CaSb2VO6 [R3]; PBE+U; heat of formation -2.24 eV atom⁻¹
MoNi₃ [R3̄m, No. 166]; PBEsol; heat of formation 0.13 eV atom⁻¹
WNi₇ [Fm3̄m, No. 225]; r2SCAN (remark: doubtful: it includes the strain energy of another functional's geometry); heat of formation 0.06 eV atom⁻¹
Sn3CuPd2 [R-3c]; MS2 (remark: doubtful: it includes the strain energy of another functional's geometry); heat of formation -0.42 eV atom⁻¹
Pt₇Cu [Fm3̄m, No. 225]; RPA@r2SCAN; heat of formation -0.10 eV atom⁻¹
MnWN2 [P63/mmc]; PBEsol; heat of formation -0.52 eV atom⁻¹
NaRhCl₆ [R3̄, No. 148]; AM05 (remark: doubtful: it includes the strain energy of another functional's geometry); heat of formation -0.77 eV atom⁻¹
V3Fe2 [C2/m]; PBEsol; heat of formation -0.14 eV atom⁻¹
Ga4TeS3 [C2/m], P1 order with 44% unlike pairs; SevenNet-0+D3(BJ) (machine-learned potential); heat of formation -0.61 eV atom⁻¹
Pb₂Cd₃SnS₆ [P3m1, No. 156]; r2SCAN; heat of formation -0.63 eV atom⁻¹
NbPt₆Ga [P4/mmm, No. 123]; LDA; heat of formation -0.60 eV atom⁻¹
Pb₂Sn₂HgS₅ [R3m, No. 160]; BEEF-vdW (remark: doubtful: it includes the strain energy of another functional's geometry); heat of formation -0.40 eV atom⁻¹